First-principles data

Ni2 Si1 (space group Pnma), free-standing (100) slab, 0.49 nm thick,, 12 atomic planes, both surfaces truncated at the Ni plane 0.63 Å above the next Ni plane, current in the [001] direction at 300 K by PBEsol on rescaled r2SCAN geometries (remark: not checked against measurements) => ballistic-limit G/W 4.74 G₀/nm, ballistic conductance per unit area 0.746 ×10¹⁵ S/m², per-area ballistic conductance ratio (G/A)/(G/A)_bulk 1.22, CRTA conductivity divided by the bulk value at identical τ 0.883
adsorbate-free Cu (111) facet, Al atom (bonded to 3 H and N, and to 3 Cu of the surface) of intact adsorbed AlH3(NEtMe2), surface coverage 1.14 nm⁻² by PBEsol ΔSCF on r2SCAN+rVV10 geometries (remark: not checked against measurements; at best metastable, as a reacted form is lower) => core-level Al 2p3/2 binding-energy shift (relative to Al bonded to 3 H and N in gaseous AlH3(NEtMe2), after adding the adsorbate-free surface's work function) -0.23 eV
CoF2(110) surface, reaction Co* + F* + SiCl4(g) → CoCl* + SiFCl3(g) at a top Co atom (originally bonded to 5 F), surface area of 1.25 nm² per cell by HSE06-D3(BJ)//r2SCAN+rVV10 (remark: not checked against measurements) => reaction energy of ligand uptake -0.91 eV
amorphous In-Ga-Zn oxide (In:Ga:Zn = 1:3:2), Zn atom (bonded to 4 O; 2.28 Å from the defect) at an O vacancy (charge 0; the missing O was bonded to 2 In and 2 Zn; nearest metals Zn at 1.4 Å, In at 1.8 Å, Zn at 2.3 Å, In at 3.1 Å and Zn at 3.2 Å) by r²SCAN (remark: not checked against measurements; a learned potential made the glass; with the core hole its sign may differ) => Zn 1s binding energy shift in the initial-state approximation, relative to the Zn mean in the pristine film 0.73 eV, initial-state contribution to the Zn 1s binding energy shift, referenced to the same atom with no defect present 0.43 eV
amorphous Ga-Zn oxide (Ga:Zn = 1:2), Zn atom (bonded to 4 O; 3.36 Å from the defect) at an O vacancy (charge 0; the missing O was bonded to 2 Ga and 1 Zn; nearest metals Zn at 1.5 Å, Ga at 1.9 Å, Ga at 2.4 Å, Zn at 3.2 Å and Zn at 3.4 Å) by HSE06 on r2SCAN geometries (remark: such values missed their lab check; a learned potential made the glass) => electric quadrupole interaction constant C_Q(⁶⁷Zn) 19.9 MHz
amorphous Al2O3 between TaN(001) electrodes with 4.8 more O per nm², N vacancy (in the electrode's outer plane; nearest its centre are Ta at 1.8 Å, Ta at 2.2 Å and Ta at 2.2 Å) in a stack by PBEsol on r2SCAN geometries (remark: atoms' shifts narrowly missed their lab check; one small model of the interface; the stack has a lower, rebuilt form) => defect-induced initial-state N 1s core-level shift for one atom 3.2 Å from the defect center 0.10 eV, defect-induced initial-state O 1s core-level shift for one atom 3.3 Å from the defect center -0.18 eV
C (space group Fd-3m), Cd on C's site, net spin 2 μB at charge 0 and 1 μB at charge -1 by HISS (remark: such values missed their lab check) => emission bandwidth at 0 K for electron capture by a center of charge 0 0.21 eV, 0 K emission peak width (FWHM) for capture of a VBM hole by the -1 charge state 0.20 eV
diamond cubic Si (space group Fd-3m), S on Si's site next to S on Si's site, net spin 1 μB at charge +1 and 0 μB at charge 0 by HSE06 (remark: depends on the cell's size) => configuration-coordinate difference ΔQ between the q = +1 and q = 0 equilibrium geometries 0.41 amu^½ Å, maximum atomic displacement between charge states +1 and 0 0.02 Å